{"formula": "N2 W1 Zn1", "sg": "#160", "case": "temperature: 300", "xc": "DFT (r2SCAN)", "four-phonon scattering fraction for heat-carrying modes at 300 K from the Boltzmann transport equation with r2SCAN [%]": 11.0, "phonon mean-free-path at a normalised accumulated thermal conductivity of 0.5 at 300 K (Peierls–Boltzmann equation, r²SCAN) [nm]": 40.4}
{"formula": "CrRh3O6", "sg": "R3", "case": "temperature: 300", "xc": "DFT (r2SCAN)", "four-phonon scattering fraction for heat-carrying modes at 300 K from the Boltzmann transport equation with r2SCAN [%]": 2.0, "phonon mean-free-path at a normalised accumulated thermal conductivity of 0.5 at 300 K (Peierls–Boltzmann equation, r²SCAN) [nm]": 226.0}
{"formula": "Ba1 Cu2 O6 Sr3", "sg": "#25", "case": "temperature: 300", "xc": "DFT (r2SCAN)", "four-phonon scattering fraction for heat-carrying modes at 300 K from the Boltzmann transport equation with r2SCAN [%]": 5.2, "phonon mean-free-path at a normalised accumulated thermal conductivity of 0.5 at 300 K (Peierls–Boltzmann equation, r²SCAN) [nm]": 29.6}
{"formula": "O3 Ti1 V1", "sg": "#161", "case": "temperature: 300", "xc": "DFT (r2SCAN)", "four-phonon scattering fraction for heat-carrying modes at 300 K from the Boltzmann transport equation with r2SCAN [%]": 2.8, "phonon mean-free-path at a normalised accumulated thermal conductivity of 0.5 at 300 K (Peierls–Boltzmann equation, r²SCAN) [nm]": 44.6}
{"formula": "Li1 Se2 V1", "sg": "#194", "case": "temperature: 300", "xc": "DFT (r2SCAN)", "four-phonon scattering fraction for heat-carrying modes at 300 K from the Boltzmann transport equation with r2SCAN [%]": 8.5, "phonon mean-free-path at a normalised accumulated thermal conductivity of 0.5 at 300 K (Peierls–Boltzmann equation, r²SCAN) [nm]": 22.4}
{"formula": "Cr1 O4 W1", "sg": "#12", "case": "temperature: 300", "xc": "DFT (r2SCAN)", "four-phonon scattering fraction for heat-carrying modes at 300 K from the Boltzmann transport equation with r2SCAN [%]": 2.5, "phonon mean-free-path at a normalised accumulated thermal conductivity of 0.5 at 300 K (Peierls–Boltzmann equation, r²SCAN) [nm]": 82.3}
{"formula": "Mg2VO3", "sg": "P-3m1", "case": "temperature: 300", "xc": "DFT (r2SCAN)", "four-phonon scattering fraction for heat-carrying modes at 300 K from the Boltzmann transport equation with r2SCAN [%]": 10.2, "phonon mean-free-path at a normalised accumulated thermal conductivity of 0.5 at 300 K (Peierls–Boltzmann equation, r²SCAN) [nm]": 27.4, "r2SCAN gain in phonon thermal conductivity at 300 K with all elements monoisotopic [%]": 8.1}
{"formula": "Ge7 Mn1 O16", "sg": "#71", "case": "temperature: 300", "xc": "DFT (r2SCAN)", "four-phonon scattering fraction for heat-carrying modes at 300 K from the Boltzmann transport equation with r2SCAN [%]": 2.6, "phonon mean-free-path at a normalised accumulated thermal conductivity of 0.5 at 300 K (Peierls–Boltzmann equation, r²SCAN) [nm]": 101.1}
{"formula": "Ho3O3(AsO4)", "sg": "C2/m", "case": "temperature: 300", "xc": "DFT (r2SCAN)", "four-phonon scattering fraction for heat-carrying modes at 300 K from the Boltzmann transport equation with r2SCAN [%]": 4.9, "phonon mean-free-path at a normalised accumulated thermal conductivity of 0.5 at 300 K (Peierls–Boltzmann equation, r²SCAN) [nm]": 62.5}
{"formula": "B2 Cu2 Pt4 S10 Si1", "sg": "#17", "case": "temperature: 300", "xc": "DFT (r2SCAN)", "four-phonon scattering fraction for heat-carrying modes at 300 K from the Boltzmann transport equation with r2SCAN [%]": 5.9, "phonon mean-free-path at a normalised accumulated thermal conductivity of 0.5 at 300 K (Peierls–Boltzmann equation, r²SCAN) [nm]": 154.0}
{"formula": "ZrTiRu2Rh2Al2", "sg": "R3m", "case": "temperature: 300", "xc": "DFT (r2SCAN)", "four-phonon scattering fraction for heat-carrying modes at 300 K from the Boltzmann transport equation with r2SCAN [%]": 3.0, "phonon mean-free-path at a normalised accumulated thermal conductivity of 0.5 at 300 K (Peierls–Boltzmann equation, r²SCAN) [nm]": 55.9}
{"formula": "Ag3 P6 Si3 Sn2", "sg": "#217", "case": "temperature: 300", "xc": "r2SCAN+rVV10", "four-phonon scattering fraction for heat-carrying modes at 300 K from the Boltzmann transport equation with r2SCAN [%]": 15.6, "phonon mean-free-path at a normalised accumulated thermal conductivity of 0.5 at 300 K (Peierls–Boltzmann equation, r²SCAN) [nm]": 15.4}
{"formula": "Br12 I2 Pt7", "sg": "#64", "case": "temperature: 300", "xc": "r2SCAN+rVV10", "four-phonon scattering fraction for heat-carrying modes at 300 K from the Boltzmann transport equation with r2SCAN [%]": 8.4, "phonon mean-free-path at a normalised accumulated thermal conductivity of 0.5 at 300 K (Peierls–Boltzmann equation, r²SCAN) [nm]": 18.5}
{"formula": "Ge3 Mn1 O8", "sg": "#65", "case": "temperature: 300", "xc": "DFT (r2SCAN)", "four-phonon scattering fraction for heat-carrying modes at 300 K from the Boltzmann transport equation with r2SCAN [%]": 2.6, "phonon mean-free-path at a normalised accumulated thermal conductivity of 0.5 at 300 K (Peierls–Boltzmann equation, r²SCAN) [nm]": 73.7}
{"formula": "Ca1 Cu1 O6 Pt2", "sg": "#65", "case": "temperature: 300", "xc": "DFT (r2SCAN)", "four-phonon scattering fraction for heat-carrying modes at 300 K from the Boltzmann transport equation with r2SCAN [%]": 6.0, "phonon mean-free-path at a normalised accumulated thermal conductivity of 0.5 at 300 K (Peierls–Boltzmann equation, r²SCAN) [nm]": 128.8}
{"formula": "CoCrO3", "sg": "R-3", "case": "temperature: 300", "xc": "DFT (r2SCAN)", "four-phonon scattering fraction for heat-carrying modes at 300 K from the Boltzmann transport equation with r2SCAN [%]": 1.0, "phonon mean-free-path at a normalised accumulated thermal conductivity of 0.5 at 300 K (Peierls–Boltzmann equation, r²SCAN) [nm]": 118.6}